Calculated properties

r²SCAN+rVV10 gives an M-phase (P21/c) Hf0.5Zr0.5O2 (100) film with 12 layers of metal ions and vacuum on both sides (Hf and Zr in alternate planes, bare) (remark: not checked against measurements) a longitudinal surface stress along the 5.21 Å edge of the surface cell (negative if compressive) of 0.78 N/m, a surface stress τ transverse to the 5.21 Å unit-cell edge (τ > 0 tensile) of -0.53 N/m and a magnitude of the surface shear stress along the 5.21 Å cell edge of 0.01 N/m.